Compound & Symmetry & Method & Result \\
\hline
FeNbN & P4/nmm & r2SCAN & Fe 3d partial density of states at the Fermi level per eV per Fe atom 0.35; Nb 4d partial density of states at the Fermi level per eV per Nb atom 0.36; N 2p partial density of states at the Fermi level per eV per N atom 0.069 \\
TiPd$_{6}$Al$_{2}$ & C2/m & r2SCAN & Ti 3d partial density of states at the Fermi level per eV per Ti atom 0.90; Pd 4d partial density of states at the Fermi level per eV per Pd atom 0.27; Al 3p partial density of states at the Fermi level per eV per Al atom 0.42 \\
Ba$_{2}$SrCu$_{2}$ & P4/mbm & r2SCAN & Ba 5d partial density of states at the Fermi level per eV per Ba atom 0.58; Sr 4d partial density of states at the Fermi level per eV per Sr atom 0.57; Cu 3d partial density of states at the Fermi level per eV per Cu atom 0.035 \\
Ti3CrMn4 & P4/mmm & r2SCAN & Ti 3d partial density of states at the Fermi level per eV per Ti atom 0.59; Cr 3d partial density of states at the Fermi level per eV per Cr atom 0.45; Mn 3d partial density of states at the Fermi level per eV per Mn atom 0.72 \\
ZrNiB$_{4}$ & Cmmm & r2SCAN & Zr 4d partial density of states at the Fermi level per eV per Zr atom 0.34; Ni 3d partial density of states at the Fermi level per eV per Ni atom 0.72; B 2p partial density of states at the Fermi level per eV per B atom 0.15 \\
DyCoGa & Pnma & r2SCAN & Dy 5d partial density of states at the Fermi level per eV per Dy atom 0.62; Co 3d partial density of states at the Fermi level per eV per Co atom 0.69; Ga 4s partial density of states at the Fermi level per eV per Ga atom 0.025; Ga 4p partial density of states at the Fermi level per eV per Ga atom 0.36 \\
Ag5Bi2O6 & P-31m & r2SCAN & Ag 4d partial density of states at the Fermi level per eV per Ag atom 0.071; Bi 6s partial density of states at the Fermi level per eV per Bi atom 0.41; Bi 6p partial density of states at the Fermi level per eV per Bi atom 0.008; O 2p partial density of states at the Fermi level per eV per O atom 0.46 \\
ScMgRhIr & F$\bar{4}$3m & r2SCAN & Sc 3d partial density of states at the Fermi level per eV per Sc atom 0.33; Rh 4d partial density of states at the Fermi level per eV per Rh atom 0.36; Ir 5d partial density of states at the Fermi level per eV per Ir atom 0.34 \\